ruthenium dioxide (RuO$_{2}$) (Pnnm), in the RuN$_{2}$ lattice / r²SCAN+rVV10 / D(E) averaged from about 0.4 eV below to about 0.4 eV above E$_{F}$: 0.608 states/eV per atom
CdI2-type SiS2 (P-3m1), +1% uniaxial strain along [11-20] / optB88-vdW / energy relative to the unstrained structure: 0.971 meV per atom / uniaxial stress σ (positive in tension): 1.742 GPa
Cd2HgZnTe4 (P3m1) / r²SCAN / volume: 33.6 Å³/atom
TiV2Ru (F-43m) / GGA-PBEsol / D(E) averaged from about 0.2 eV below to about 0.2 eV above E$_{F}$: 1.112 states/eV per atom / ⟨v$_{F}$⟩: 3.854 10⁵ m/s / G$_{VRH}$: 65.73 GPa / polycrystalline Young's modulus (Hill): 178.9 GPa / c$_{11}$: 344.8 GPa / c$_{12}$: 149.2 GPa